Calculated properties

compound; space group; case; functional; remark; result
a-Si₃N₄ surface (4.3 NH₂ nm⁻², 4.3 NH nm⁻²); -; "band of the antisymmetric N-H stretch of NH2 bonded to Si (the higher in wavenumber of 2 such; one mode per cell) at the reacting site before the step N-H* + SiMe3(NMe2) → N-SiMe3* + HNMe2, 1.2 nm² cell"; r²SCAN+rVV10; "such values missed their lab check in r2SCAN+rVV10; one small patch, and a learned potential made the glass"; "harmonic normal-mode frequency 3603 cm^-1; anharmonic vibrational frequency in the Morse approximation 3444 cm^-1; harmonic band position after H → D exchange 2656 cm^-1"
amorphous InGaZnO_x (In/Ga/Zn molar ratio 4/1/1); -; "O atom (bonded to 3 In; to 4 In without the defect; 3.20 Å from the defect) at an O vacancy holding two H (charge +2; as one H on metal and a hydroxyl; the missing O was bonded to 3 In; nearest metals In at 2.1 Å, In at 2.1 Å, In at 2.2 Å, In at 3.0 Å and In at 3.5 Å)"; r2SCAN meta-GGA; "not checked against measurements; a learned potential made the glass; the structure isn't a minimum in HSE06; without the cell's charged background, about 0.2 eV higher per unit of positive charge; with the core hole its sign may differ"; "initial-state contribution to the O 1s binding energy shift from the average over O atoms in the defect-free film -0.10 eV; ΔEB(O 1s, initial state) with respect to the same site in the defect-free cell 0.03 eV"
orthorhombic Hf0.5Zr0.5O2(100) on amorphous SiO2; -; "O vacancy with added F (charge +1; 0.4 Å into the orthorhombic Hf0.5Zr0.5O2 from the interface; nearest its centre are F at 0.0 Å, Zr at 2.1 Å and Hf at 2.1 Å) in a stack"; PBEsol on HSE06 geometries; "atoms' shifts narrowly missed their lab check; one small model of the interface; the alloy is an ordered stand-in"; "defect-induced initial-state Si 2p CLS of a single atom at 2.8 Å from the centre of the defect 0.41 eV; defect-induced initial-state O 1s CLS of a single atom at 2.8 Å from the centre of the defect 0.40 eV; defect-induced initial-state O 1s CLS of a single atom at 2.9 Å from the centre of the defect 0.25 eV; defect-induced initial-state O 1s CLS of a single atom at 3.1 Å from the centre of the defect 0.20 eV; initial-state O 1s BE shift due to the defect for the atom with the lower of 2 distinct values 3.2 Å from its center 0.22 eV; defect-induced O 1s core-level binding energy shift (initial-state approximation, single atom at 3.2 Å from the defect centre, higher-valued of 2 groups there) 0.43 eV"
AlN(101̄0) with every surface Al capped by one NH₂ and every surface N by one H; -; reaction N-H* + Ti(OiPr)4 → N-Ti(OiPr)3* + iPrOH (first ligand exchange), 0.93 nm² cell; RPBE//r²SCAN+rVV10; "r2SCAN+rVV10 missed its lab check on barriers; crowded by its periodic images"; "energy barrier relative to the adsorbed reactants 2.04 eV; transition-state energy relative to the separated reactants 2.63 eV; E(TS) − E(adsorbed products) 0.17 eV"
aqueous cleavage of the Ti-N bond of Ti(OOH)(OH)2-NHTi(OH)3 (a cluster model of titanium nitride in peroxide) by H2O2 (keeping its O-O bond); -; 3 further explicit waters, etchant at 1 mol/L, a path on which the metal first binds the new group; ωB97M-V/C-PCM//B3LYP-D4; "this method missed its lab check; the vibrations don't confirm a saddle; includes the metal's uptake of water; the metal may hold too few waters; forms with a further bridge, which can be much lower, were left out"; relative Gibbs energy of TS4 (Ti-N bond breaking, 25 °C, separated reactants set to zero) -12.4 kJ mol⁻¹
amorphous InGaZnO_x (In/Ga/Zn molar ratio 5/1/3); -; "Ga atom (bonded to 4 O; 3.17 Å from the defect) at interstitial H (charge -1; as H on metal; nearest metals In at 2.0 Å, In at 2.0 Å, Zn at 2.6 Å, Zn at 3.0 Å and Ga at 3.2 Å)"; LAK on r²SCAN geometries; "such values missed their lab check; a learned potential made the glass; usually not the lowest form at this charge"; C_Q(⁷¹Ga) 22.9 MHz
S-substituted reconstructed clean monoclinic HfO₂(001), with 11.4 S per nm² on O sites; -; recoil ejection of S from the surface, kick along the outward normal to the S atom, which has 6 S-Hf bonds to the surface and lies 1.84 Å below the highest atom, 1.06 nm² cell at 0 K; PBEsol on r²SCAN geometries; not checked against measurements; unrelaxed removal energy of neutral S (all atoms fixed) 6.85 eV
Ca-Zr co-doped h-BN-like AlN (16.7% Ca, 16.7% Zr of cation sites), constrained to be planar; -; clamped to the wurtzite phase's (0001) plane at +3% biaxial strain, one quasi-random Al32Ca8Zr8N48 cell; HSE06 on r²SCAN+rVV10 geometries; not checked against measurements; "top of the valence band relative to that in the wurtzite film after aligning at the anion sites 0.40 eV; bottom of the conduction band relative to that in the wurtzite film after aligning at the anion sites -0.50 eV"
product complex of the gas-phase protolysis Cu(P(CH3)3)Cp + HI → Cu(P(CH3)3)I + CpH; -; singlet; ωB97X-D3(BJ); -; "H-C bond distance (bond that forms during the reaction) 1.10 angstrom; hydrogen-carbon bond order from Mayer analysis for the bond that the reaction forms 0.92"
reaction CO* → C* + O* on Mo(110) precovered with 2.3 acac per nm²; -; 1.75 nm² cell, acac: acetylacetonate; rev-vdW-DF2; "not checked against measurements; the layer has a lower arrangement that the search missed"; surface reaction energy ΔE, each adsorbate in its own cell -1.83 eV
Ga substituting for Hf near the a-HfO₂/a-InGa₃Zn₂O₈ interface; -; 5.8 Å into the amorphous HfO2 from interface 2, at a site bonded to 7 O; r2SCAN meta-GGA; "one site in one model; the glass itself may hold the carrier; includes a wider rearrangement of the stack; involves a charge at which the stack's own anions bond to each other; the same calculation in HSE06 missed its lab check"; +1/-1 CTL referenced to the VBM of amorphous InGa₃Zn₂O₈ 0.17 eV
F/O/Ir(111) with θ_O = 0.25 ML (fcc, 2×2) and 7.9 F nm⁻²; -; reaction HF(g) → F(surface) + 1/2 H2(g), 1.02 nm² cell; rev-vdW-DF2//r²SCAN+rVV10; "r2SCAN+rVV10 missed its lab check; a rebuilt layer, which a real surface needn't reach"; average reaction energy from zero to this coverage 0.47 eV
the reaction AlH(CH3)2* → AlH(CH3)* + CH3* on Al/Sc-terminated Al3Sc(111) precovered with 2.5 (MeCp) per nm²; -; 2.03 nm² cell; r²SCAN+rVV10//rev-vdW-DF2; "this method puts whole depositions too far uphill; the surface itself rearranges; the layer rearranges into a higher form than its reference, and a lower one may exist; may include a further rebuilding of the surface"; surface reaction energy ΔE, each adsorbate in its own cell -0.14 eV
ZrSiO4; I41/amd; La on Zr's site next to P on Si's site, charge -2, atom: Si with 4 O at 1.67 to 1.71 Å and 1 P at 2.30 Å, 2.3 Å from the defect; PBEsol ΔSCF on r²SCAN geometries; "such values missed their lab check; the frozen core may make Si's shifts 10 to 20% too large"; Si 2p core-level binding energy shift from the defect-free crystal -0.69 eV
amorphous Ga-Zn oxide (Ga:Zn = 5:1); -; "O atom (bonded to 1 Ga and 2 Zn; 3.85 Å from the defect) at an O vacancy holding two H (charge +2; as one H on metal and a hydroxyl; the missing O was bonded to 3 Ga; nearest metals Ga at 1.6 Å, Ga at 2.6 Å, Ga at 3.0 Å, Ga at 3.3 Å and Ga at 3.3 Å)"; LAK on r²SCAN geometries; "such values missed their lab check; a learned potential made the glass"; nuclear quadrupole coupling constant C_Q of ¹⁷O 4.82 MHz
amorphous form of InGaZnO₄; -; "Zn atom (bonded to 4 O; 3.91 Å from the defect) at an O vacancy with one H 3.5 Å away (charge -1; as H on metal; the missing O was bonded to 3 In and 1 Ga; the metals nearest to the vacant site are In at 1.6 Å, In at 1.8 Å, In at 2.2 Å, Zn at 3.5 Å and Ga at 3.6 Å)"; LAK on r²SCAN geometries; "such values missed their lab check; a learned potential made the glass; metals trap two of the electrons, and in HSE06 such forms are almost never as stable as charge +1"; QCC C_Q for Zn-67 35.3 MHz